Zn3STe2 in #139 was studied in PBEsol, where its lattice parameter along the a axis equals 3.860 angstrom, its lattice constant c equals 16.95 angstrom, its density ρ equals 6.357 g/cm3 and its mean nearest-neighbour (NN) spacing equals 2.569 angstrom.
HfZrSnS6 in #156 was studied in rev-vdW-DF2 (remark: doubtful: it includes the strain energy of another functional's geometry), where its enthalpy of formation equals -1.35 eV per atom.
Within PBE+D3, hieratite (potassium fluorosilicate) (+1.6% uniaxial strain along [001]) (remark: doubtful) is found to have a m_h* (harmonic average over directions) of 5.373 m_0.
Tl2TeCl6 in #225 (+2% uniaxial strain along [001], other dimensions held) was studied in GW (G0W0 from PBE), where its calculated smallest direct gap equals 3.699 eV.
Within HSE06@PBE, Zn5HgS6 in P3m1 (on the lattice of Cd5HgS6) is found to have a calculated smallest direct gap of 1.486 eV.
MgTaInC in #187 was studied in PBEsol, where its DOS near E_F (about ±0.2 eV) equals 0.502 states/eV per atom.
Ge3Si3N8 in Pm (-1% uniaxial strain along [001]) was studied in PBE0@PBE, where its calculated bandgap equals 5.61 eV.
SnZrO3 in #160 (-0.5% biaxial strain in the (0001) plane) was studied in r²SCAN, where its mean atomic volume equals 14.6 Å3/atom.
Within PBE, NaCrSe2 in #12 (at 2 GPa) (remark: not the ground state) is found to have a m_h* (harmonic average over directions) of 0.494 m_0 and a largest atomic spin magnetic moment of 2.775 μB. In experiments on NaCrSe2 (R-3m) at ambient pressure, the ordered moment is 2.36 μB (for Cr, powder neutron diffraction).
VMnNi6 in #25 (+3% shear strain between [010] and [100]) was studied in PBEsol, where its mean nearest-neighbour (NN) spacing equals 2.435 angstrom, its minimum first-shell coordination distance d_min of Ni equals 2.429 angstrom and its maximum first-shell bond length around nickel equals 2.514 angstrom.
Within RPBE, AlSb in F-43m is found to have a m_h* (harmonic average over directions) of 0.186 m_0. In experiments on it, the hole mass is 0.4 m_e (zincblende, 300 K).
Within PBEsol, NaIO2H2 in Cmcm (remark: doubtful) is found to have a CBM effective mass of 0.69 m_0.
Within PET-OMAD-S (machine-learned potential), HfTaMo2 in #123 is found to have a mean atomic volume of 17.0 Å3/atom.
Within HSE03, titanium dioxide (TiO2) in #154 is found to have a calculated smallest direct gap of 4.697 eV. As measured, TiO2 (anatase, I41/amd) has a smallest direct gap of 3.5 eV.
Ta3VO10 in Pm (+2.4% biaxial strain in the (001) plane) was studied in LDA, where its average in-plane stress (tensile positive) equals 7.103 GPa.
YGaN2 in #156 was studied in HSEsol, where its calculated smallest direct gap equals 2.258 eV.